{"formula": "ScV₃O₉(101̄)", "sg": "C2/c", "case": "terminated by a half layer of O, with VO, O and O beneath, from the bulk band edges", "xc": "HSE06", "ionization energy [eV]": 10.24}
{"formula": "Ba2SrAs4", "sg": "Fdd2", "case": "(100) surface, ending in As over As and Ba2Sr, from the bulk band edges", "xc": "HSE06", "ionization energy [eV]": 3.56}
{"formula": "SrLa₂O₄(100)", "sg": "Fd3̄m", "case": "terminated by a half layer of Sr, with 2 O beneath, from the bulk band edges", "xc": "r²SCAN", "ionization energy [eV]": 4.74}
{"formula": "piemontite (Ca₂MnAl₂Si₃O₁₂(OH))", "case": "(100) face, Ca-terminated, with O, O and O beneath, from the bulk band edges", "xc": "r²SCAN+U", "ionization energy [eV]": 5.37}
{"formula": "Hg2SnSe4", "sg": "I-4", "case": "(110) surface, ending in half a plane of Se over Se and HgSn, from the bulk band edges", "xc": "HSE06", "ionization energy [eV]": 6.33}
{"formula": "K₃Zn₂F₇(101)", "sg": "I4/mmm", "case": "terminated by a half layer of K, with F, K and F beneath, from the bulk band edges", "xc": "HSE06", "ionization energy [eV]": 7.14}
{"formula": "NH₄Ga(NH₃)F₄(110)", "sg": "C2/m", "case": "H-terminated, with H and NH₂ beneath, from the bulk band edges", "xc": "r²SCAN+rVV10", "ionization energy [eV]": 7.24}
{"formula": "Ag₂Ga₂TeSe₃(001)", "sg": "C2", "case": "Se-terminated, with Ga beneath, from the bulk band edges", "xc": "HSE06", "ionization energy [eV]": 5.95}
{"formula": "Bi₆ZnO₈(SO₄)₂(100)", "sg": "C2", "case": "O-terminated, with O beneath, from the bulk band edges", "xc": "r²SCAN", "ionization energy [eV]": 6.06}
{"formula": "Ag2HgGeTe4", "sg": "I-4", "case": "(110) surface, ending in Te over AgHg, from the bulk band edges", "xc": "r²SCAN+rVV10", "ionization energy [eV]": 5.46}
{"formula": "In₂O(PO₄)", "sg": "P1̄", "case": "(011̄) face, O-terminated, with O beneath, from the bulk band edges", "xc": "HSE06", "ionization energy [eV]": 7.18}
{"formula": "SrAs₂O₆(101̄2)", "sg": "P6₃/mcm", "case": "terminated by 2 O, with As beneath, from the bulk band edges", "xc": "r²SCAN", "ionization energy [eV]": 7.92}
{"formula": "CaBiCuSe₃(100)", "sg": "P2₁/m", "case": "Cu-terminated, with Se beneath, from the bulk band edges", "xc": "r²SCAN+rVV10", "ionization energy [eV]": 4.55}
{"formula": "CdGaSbS", "sg": "R3m", "case": "(01-18) surface, ending in GaSb over CdS, from the bulk band edges", "xc": "HSE06", "ionization energy [eV]": 4.99}
{"formula": "6-MnP4", "sg": "P-1", "case": "(001) surface, ending in P over P and Mn, from the bulk band edges", "xc": "r²SCAN", "ionization energy [eV]": 5.36}
{"formula": "lead zirconate(100)", "sg": "Amm2", "case": "ZrO₂-terminated, with PbO beneath, from the bulk band edges", "xc": "r²SCAN", "ionization energy [eV]": 4.82}
{"formula": "GaMo4Se8", "sg": "F-43m", "case": "(100) surface, ending in 4 Se over 2 Mo, from the bulk band edges", "xc": "r²SCAN", "ionization energy [eV]": 5.21}
{"formula": "C₇H₇KO₆S(010)", "sg": "P1̄", "case": "H-terminated, with O beneath, from the bulk band edges", "xc": "HSE06", "ionization energy [eV]": 7.14}
{"formula": "ScInO₃(121)", "sg": "Pnma", "case": "O-terminated, with 3 O beneath, from the bulk band edges", "xc": "HSE06", "ionization energy [eV]": 7.37}
{"formula": "Ba₂ZnAsN(100)", "sg": "P2₁/m", "case": "BaN-terminated, with Ba beneath, from the bulk band edges", "xc": "HSE06", "ionization energy [eV]": 2.24}
{"formula": "Sr2HfGeO6", "sg": "P4/mmm", "case": "(110) surface, ending in half a plane of O over Sr2HfGeO2, from the bulk band edges", "xc": "r²SCAN", "ionization energy [eV]": 6.66}
{"formula": "rock-salt calcium sulfide(100)", "case": "CaS-terminated, with CaS beneath, from the bulk band edges", "xc": "r²SCAN", "ionization energy [eV]": 5.05}
{"formula": "Mg₄VO₅(001)", "sg": "I4/m", "case": "Mg₄VO₅-terminated, with Mg₄VO₅ beneath, from the bulk band edges", "xc": "r²SCAN+U", "ionization energy [eV]": 2.41}
{"formula": "dicalcium hexaborate(001)", "sg": "P2₁/c", "case": "terminated by BO (out of BO₂), with B, O (out of BO₂), O, BO, BO, CaO₂, 2 O, BO, Ca, BO, BO, Ca, BO, 2 O, CaO₂, BO, BO, O and BO₂ beneath, from the bulk band edges", "xc": "HSE06", "ionization energy [eV]": 8.66}
{"formula": "lithium molybdate(112̄0)", "sg": "R3̄", "case": "O-terminated, with 2 O beneath, from the bulk band edges", "xc": "HSE06", "ionization energy [eV]": 9.43}
{"formula": "FeAl2F9", "sg": "P-3m1", "case": "(0001) surface, ending in half a plane of F over Al, from the bulk band edges", "xc": "r²SCAN+U", "ionization energy [eV]": 11.94}
{"formula": "calcium nitride fluoride(210)", "sg": "Fd3̄m", "case": "Ca-terminated, with Ca₂N₂F₂ beneath, from the bulk band edges", "xc": "HSE06", "ionization energy [eV]": 3.29}
{"formula": "TeOF₂(100)", "sg": "P2₁", "case": "terminated by a half layer of F, with Te beneath, from the bulk band edges", "xc": "r²SCAN", "ionization energy [eV]": 7.89}
{"formula": "tetragonal lead tellurite(110)", "case": "terminated by a half layer of Pb₂Te₂, with 2 O beneath, from the bulk band edges", "xc": "r²SCAN", "ionization energy [eV]": 5.97}
{"formula": "B20 RuGe", "sg": "P213", "case": "(111) surface, ending in Ge over Ru, from the bulk band edges", "xc": "HSE06", "ionization energy [eV]": 4.53}
{"formula": "strontium gallate(100)", "sg": "P2₁/c", "case": "O-terminated, with Sr beneath, from the bulk band edges", "xc": "HSE06", "ionization energy [eV]": 7.11}
{"formula": "Gd₃CuO₆(011̄)", "sg": "P1̄", "case": "terminated by a half layer of CuO₂, with GdO beneath, from the bulk band edges", "xc": "r²SCAN", "ionization energy [eV]": 6.08}